We ran r²SCAN on F in bcc Mo at the Σ = 3 symmetric tilt boundary, GB plane (111), rotation axis [1-10] (most stable interstitial site, one solute atom per 0.69 nm²) (remark: this method missed its lab check) and found that its segregation energy relative to a substitutional site in bulk Mo (negative = favorable segregation) is -2.43 eV.